First-principles data

Formula & Symmetry & Theory & Formation energy [eV/atom] \\
\hline
Ga6PbSi4 & R-3c & r²SCAN & 0.33 \\
K5CuSb2 (potassium copper antimonide) & P63/mmc, #194 & r2SCAN+rVV10 & -0.47 \\